Computed values

HSE06 run on interstitial F near the a-HfO2/a-In3GaZn2O8 interface, 0.6 Å from interface 2 in a-HfO2, bonded to 1 Hf for q = +1 and to 2 Hf for q = -1 (remark: one site in one model; a metastable level; includes a wider rearrangement of the stack; not converged with the cell's size; this method missed its lab check; includes rebonding) finished: vertical level above valence band of amorphous In3GaZn2O8 (charge 0 to -1) = 2.60 eV, relaxation energy after the vertical transition (charge 0 to -1) = 1.55 eV, mass-weighted displacement ΔQ between the charge states (0/-1) = 4.7 amu^½ Å
HSE06 run on interstitial O near the a-Al2O3/a-In3GaZn2O8 interface, d = 2.6 Å into a-In3GaZn2O8 (interface 2), coordination 1 O + 1 Zn for charge +1 and 1 Ga + 1 In + 1 Zn for charge -2 (remark: one site in one model; the glass itself may hold the carrier; not converged with the cell's size; this method missed its lab check; includes rebonding) finished: vertical level above valence band of amorphous In3GaZn2O8 (charge +1 to 0) = 2.92 eV, relaxation energy after the vertical transition (charge +1 to 0) = 1.98 eV, mass-weighted displacement ΔQ between the charge states (+1/0) = 13.1 amu^½ Å